{"compound": "zirconium(III) nitride", "space_group": "Fm-3m, #225", "system": "free-standing 2.29 nm thick (100) film, number of atomic layers: 10, T: 300 K, transport axis: [011]", "method": "PBEsol + non-self-consistent spin-orbit coupling on rescaled r2SCAN geometries", "remark": "not checked against measurements", "Sharvin conductance per unit width with EF shifted by -0.2 eV [G₀/nm]": 28.5, "Sharvin conductance per unit width with EF shifted by -0.1 eV [G₀/nm]": 29.6, "Sharvin conductance per unit width with EF shifted by +0.1 eV [G₀/nm]": 31.4, "Sharvin conductance per unit width with EF shifted by +0.2 eV [G₀/nm]": 32.1}
{"compound": "osmium monosilicide", "space_group": "Pm-3m, #221", "system": "free-standing 3.09 nm thick (100) film, conduction along [011] at 300 K, 21 layers of atoms, each face ending in silicon", "method": "r2SCAN", "remark": "not checked against measurements; magnetic here, unlike the bulk, perhaps spuriously; functionals differ widely on its moments; another spin state competes", "Sharvin conductance per unit width with EF shifted by -0.2 eV [G₀/nm]": 18.5, "Sharvin conductance per unit width with EF shifted by -0.1 eV [G₀/nm]": 18.2, "Sharvin conductance per unit width with EF shifted by +0.1 eV [G₀/nm]": 16.4, "Sharvin conductance per unit width with EF shifted by +0.2 eV [G₀/nm]": 16.3}
{"compound": "Al3Ti", "space_group": "I4/mmm", "system": "free-standing 3.21 nm thick (001) film, D022 structure, 15 atomic layers, both faces Al-terminated, 300 K, current along [010]", "method": "PBEsol on rescaled r2SCAN geometries", "remark": "not checked against measurements", "ballistic conductance divided by width (Gb/W) [G₀/nm]": 16.0, "ballistic conductance per unit cross-sectional area [×10¹⁵ S/m²]": 0.387, "ballistic conductance per unit area normalised by its bulk value": 0.704, "fraction of bulk conductivity at the same constant scattering time": 0.593}
{"compound": "columbium", "space_group": "Im-3m, #229", "system": "free-standing 1.17 nm thick (110) film, slab of 5 atomic layers, ordered O adlayer (6.4 atoms/nm²) on the top surface, 300 K, transport along [1-1-1]", "method": "RPBE on rescaled r2SCAN geometries", "remark": "not checked against measurements", "ballistic conductance divided by width (Gb/W) [G₀/nm]": 15.9, "ballistic conductance per unit cross-sectional area [×10¹⁵ S/m²]": 1.04, "ballistic conductance per unit area normalised by its bulk value": 0.568, "fraction of bulk conductivity at the same constant scattering time": 0.339, "ballistic conductance relative to the clean film along the same crystal direction": 0.773}
{"compound": "Al3Os2", "space_group": "I4/mmm, #139", "system": "free-standing 1.76 nm thick (110) film, number of atomic layers: 8, T: 300 K, transport axis: [1-1-1]", "method": "PBEsol + non-self-consistent spin-orbit coupling on rescaled r2SCAN geometries", "remark": "not checked against measurements", "Sharvin conductance per unit width with EF shifted by -0.2 eV [G₀/nm]": 8.11, "Sharvin conductance per unit width with EF shifted by -0.1 eV [G₀/nm]": 6.90, "Sharvin conductance per unit width with EF shifted by +0.1 eV [G₀/nm]": 5.54, "Sharvin conductance per unit width with EF shifted by +0.2 eV [G₀/nm]": 4.11}
{"compound": "Al3Ru2", "space_group": "I4/mmm, #139", "system": "free-standing 1.43 nm thick (001) film, 10 atomic planes, Al termination top and bottom, bulk-truncated d12(Al–Ru) = 1.26 Å, 300 K, I ∥ [010]", "method": "PBEsol + non-self-consistent spin-orbit coupling on rescaled r2SCAN geometries", "remark": "not checked against measurements", "ballistic conductance divided by width (Gb/W) [G₀/nm]": 9.07, "ballistic conductance per unit cross-sectional area [×10¹⁵ S/m²]": 0.493, "ballistic conductance per unit area normalised by its bulk value": 1.00, "fraction of bulk conductivity at the same constant scattering time": 1.12}
{"compound": "triniobium aluminide", "space_group": "Pm-3n, #223", "system": "free-standing 1.5 nm thick (100) film, transport at 300 K along the in-plane <100> axis of higher resistivity, slab of 11 atomic layers ending in Al/Nb planes on both sides", "method": "r2SCAN", "remark": "not checked against measurements; magnetic here, unlike the bulk, perhaps spuriously; functionals differ widely on its moments", "ballistic conductance divided by width (Gb/W) [G₀/nm]": 7.05, "ballistic conductance per unit cross-sectional area [×10¹⁵ S/m²]": 0.365, "ballistic conductance per unit area normalised by its bulk value": 0.379, "fraction of bulk conductivity at the same constant scattering time": 0.198, "relative contribution of the majority spin channel to the total ballistic conductance [%]": 49}
{"compound": "Al3Ir", "space_group": "P63/mmc", "system": "free-standing 0.43 nm thick (11-20) film, 2 atomic layers, 300 K, current along [0001]", "method": "PBEsol + non-self-consistent spin-orbit coupling on rescaled r2SCAN geometries", "remark": "not checked against measurements", "ballistic conductance divided by width (Gb/W) [G₀/nm]": 2.75, "ballistic conductance per unit cross-sectional area [×10¹⁵ S/m²]": 0.500, "ballistic conductance per unit area normalised by its bulk value": 1.32, "fraction of bulk conductivity at the same constant scattering time": 1.34}
{"compound": "tantalum disilicide", "space_group": "P6222, #180", "system": "free-standing 0.37 nm thick (10-10) film, atomic layers: 5, termination: Si on both faces, as-cut spacing to next Si layer: 0.66 Å, temperature: 300 K, transport direction: [0001]", "method": "r2SCAN", "remark": "not checked against measurements", "ballistic conductance divided by width (Gb/W) [G₀/nm]": 2.00, "ballistic conductance per unit cross-sectional area [×10¹⁵ S/m²]": 0.421, "ballistic conductance per unit area normalised by its bulk value": 1.26, "fraction of bulk conductivity at the same constant scattering time": 1.24}
{"compound": "PdSi", "space_group": "Pnma", "system": "free-standing 0.17 nm thick (010) film, 1 atomic layer, 300 K, current along [100]", "method": "PBEsol on rescaled r2SCAN geometries", "remark": "not checked against measurements; as cut, the layer is separate chains rather than a bonded sheet; partly reconstructed from the ideal cut", "Sharvin conductance per unit width with EF shifted by -0.2 eV [G₀/nm]": 2.85, "Sharvin conductance per unit width with EF shifted by -0.1 eV [G₀/nm]": 2.62, "Sharvin conductance per unit width with EF shifted by +0.1 eV [G₀/nm]": 1.68, "Sharvin conductance per unit width with EF shifted by +0.2 eV [G₀/nm]": 1.33}
{"compound": "Al3Hf", "space_group": "I4/mmm", "system": "free-standing 0.45 nm thick (101) film, D022 structure, 5 atomic layers, both faces Al-terminated and cut 0.90 Å above the next Al layer, 300 K, current along [010]", "method": "RPBE on rescaled r2SCAN geometries", "remark": "not checked against measurements", "Sharvin conductance per unit width with EF shifted by -0.2 eV [G₀/nm]": 3.13, "Sharvin conductance per unit width with EF shifted by -0.1 eV [G₀/nm]": 3.24, "Sharvin conductance per unit width with EF shifted by +0.1 eV [G₀/nm]": 5.36, "Sharvin conductance per unit width with EF shifted by +0.2 eV [G₀/nm]": 5.58}
{"compound": "TiSi2", "space_group": "Cmcm", "system": "free-standing 1.58 nm thick (010) film, 11 atomic layers, both faces Si-terminated and cut 1.99 Å above the next Ti layer, 300 K, current along [001]", "method": "RPBE on rescaled r2SCAN geometries", "remark": "not checked against measurements", "Sharvin conductance per unit width with EF shifted by -0.2 eV [G₀/nm]": 12.9, "Sharvin conductance per unit width with EF shifted by -0.1 eV [G₀/nm]": 12.4, "Sharvin conductance per unit width with EF shifted by +0.1 eV [G₀/nm]": 9.84, "Sharvin conductance per unit width with EF shifted by +0.2 eV [G₀/nm]": 10.4}
{"compound": "rhenium", "space_group": "P63/mmc, #194", "system": "free-standing 0.89 nm thick (0001) film, number of atomic layers: 4, T: 300 K, transport axis: [11-20]", "method": "PBEsol on rescaled r2SCAN geometries", "remark": "not checked against measurements", "ballistic conductance divided by width (Gb/W) [G₀/nm]": 13.0, "ballistic conductance per unit cross-sectional area [×10¹⁵ S/m²]": 1.13, "ballistic conductance per unit area normalised by its bulk value": 0.981, "fraction of bulk conductivity at the same constant scattering time": 1.23}
{"compound": "elemental rhodium", "space_group": "Fm-3m, #225", "system": "free-standing 1.21 nm thick (110) film, slab of 9 atomic layers, ordered F adlayer (9.8 atoms/nm²) on the top surface, 300 K, transport along [001]", "method": "r2SCAN", "remark": "not checked against measurements; magnetic here, unlike the bulk, perhaps spuriously; functionals differ widely on its moments", "ballistic conductance divided by width (Gb/W) [G₀/nm]": 15.4, "ballistic conductance per unit cross-sectional area [×10¹⁵ S/m²]": 0.988, "ballistic conductance per unit area normalised by its bulk value": 0.415, "fraction of bulk conductivity at the same constant scattering time": 0.200, "relative contribution of the majority spin channel to the total ballistic conductance [%]": 53, "ballistic conductance relative to the clean film along the same crystal direction": 0.679}
{"compound": "nickel", "space_group": "Fm-3m, #225", "system": "free-standing 1 nm thick (111) film, number of atomic layers: 5, T: 300 K, transport axis: [1-21]", "method": "PBEsol", "remark": "not checked against measurements", "ballistic conductance divided by width (Gb/W) [G₀/nm]": 20.2, "ballistic conductance per unit cross-sectional area [×10¹⁵ S/m²]": 1.57, "ballistic conductance per unit area normalised by its bulk value": 0.828, "fraction of bulk conductivity at the same constant scattering time": 0.842, "relative contribution of the majority spin channel to the total ballistic conductance [%]": 32}
{"compound": "nickel monosilicide", "space_group": "Pnma, #62", "system": "free-standing 1.11 nm thick (001) film, atomic layers: 16, termination: Si on Ni (both surfaces), as-cut outer layer spacing: 0.59 Å, adsorbate: O (ordered, top surface), coverage: 5.9 atoms/nm², temperature: 300 K, current direction: [010]", "method": "RPBE on rescaled r2SCAN geometries", "remark": "not checked against measurements", "ballistic conductance divided by width (Gb/W) [G₀/nm]": 5.78, "ballistic conductance per unit cross-sectional area [×10¹⁵ S/m²]": 0.395, "ballistic conductance per unit area normalised by its bulk value": 0.702, "fraction of bulk conductivity at the same constant scattering time": 0.578, "ballistic conductance relative to the clean film along the same crystal direction": 0.755}